formula; space group; method; formation enthalpy [eV atom⁻¹]
CdTlSbBr6; P312, no. 149; GGA-PBEsol; -0.9